At the rev-vdW-DF2 level, the reaction SiH2N(CH3)2* → N(CH3)2* + SiH2* on Si-terminated NiSi2(111) (remark: not checked against measurements) shows a reaction energy (each species adsorbed separately) of 0.02 eV.
At the RPBE//rev-vdW-DF2 level, the reaction CHC* → C2* + H* on Ir(211) (remark: not checked against measurements) shows a reaction energy (each species adsorbed separately) of 0.26 eV.
At the optB88-vdW//rev-vdW-DF2 level, dissociation of adsorbed HCO into CO* and H* on Si-terminated t-MoSi2(112) (tetragonal) (remark: not checked against measurements) shows a reaction energy (each species adsorbed separately) of 0.13 eV.
According to optB88-vdW//rev-vdW-DF2, the dissociation of adsorbed RuCl2(CO) into adsorbed RuCl(CO) and adsorbed Cl on the Ru/Si-terminated (110) surface of CsCl-type RuSi (remark: this method puts whole depositions too far uphill) has a reaction energy (each species adsorbed separately) of 0.13 eV.